DFT results

Compound; Space group; Case; Method; Remark; Result
A-lanthanum oxide; -; Fe_La center, charge 0, spin 5/2, about C3v symmetry; HSE06; -; "total spin-up minus spin-down population of the Fe atoms 4.19 electrons; total spin-up minus spin-down population of the La atoms 0.03 electrons; total spin-up minus spin-down population of the O atoms 0.78 electrons"
rutile germanium dioxide; -; Fe_Ge center, charge 0, spin 1, about D2h symmetry; r2SCAN on HSE06 geometries; -; "total spin-up minus spin-down population of the Fe atoms 1.76 electrons; total spin-up minus spin-down population of the Ge atoms 0.00 electrons; total spin-up minus spin-down population of the O atoms 0.25 electrons"
wurtzite GaN; P63mc; Fe on Ga's site next to Mg on Ga's site, charge -1, spin 5/2, about Cs symmetry; PBEsol on HSE06 geometries; -; "total spin-up minus spin-down population of the Fe atoms 3.81 electrons; total spin-up minus spin-down population of the Ga atoms 0.17 electrons; total spin-up minus spin-down population of the Mg atoms 0.01 electrons; total spin-up minus spin-down population of the N atoms 1.00 electrons"
hafnon (hafnium silicate); -; Fe_Hf center, charge 0, spin 3, about C1 symmetry; HSE06; the ground state is unsure; "total spin-up minus spin-down population of the Fe atoms 4.36 electrons; total spin-up minus spin-down population of the Hf atoms -0.01 electrons; total spin-up minus spin-down population of the O atoms 1.64 electrons; total spin-up minus spin-down population of the Si atoms 0.01 electrons"